First-principles data

- TbPo [P-6m2, #187]: r2SCAN E_f -1.22 eV/atom
- Ba2CdO2F2 [I4/mmm]: r2SCAN+rVV10 E_f -2.94 eV/atom
- intermetallic KPb2 [Imma, #74]: r2SCAN E_f -0.25 eV/atom
- TiSn [P63/mmc], no spin: r2SCAN E_f -0.15 eV/atom
- Ag2MgSe2 (silver magnesium selenide) [P-3m1, #164]: r2SCAN E_f -0.61 eV/atom
- Ti2KOS2 [P4/mmm, #123]: r2SCAN E_f -2.02 eV/atom
- TlI-type AgCl: r2SCAN+rVV10 E_f -0.65 eV/atom; vs experiment: AgCl (Fm-3m): formation enthalpy = -126.8 kJ/mol (298 K)
- Ho2ZnTiO6 [P21/m]: PBEsol E_f -3.10 eV/atom
- TiOCl [Pmmn, #59]: rev-vdW-DF2 E_f -2.50 eV/atom; vs experiment: formation enthalpy = -180 kcal/mol (298 K)
- InSe (indium selenide) [R-3m, #166]: r2SCAN+rVV10 E_f -0.65 eV/atom; vs experiment: InSe (rhombohedral, R3m): formation enthalpy = -118 kJ/mol (298 K)
- ScRuAs [Pnma]: PBE E_f -0.90 eV/atom
- intermetallic Sc3PtCd5 [P-6, #174]: PBEsol E_f -0.51 eV/atom
- Ag4TeSeS6 [Pm, #6]: PBEsol E_f 0.01 eV/atom
- Ti2Na12SiS12 [P-42_1c, #114]: LDA E_f -1.22 eV/atom
- intermetallic HfAuAl [F-43m, #216]: r2SCAN E_f -0.60 eV/atom
- Li2GeS3 [C2/m]: r2SCAN E_f -0.91 eV/atom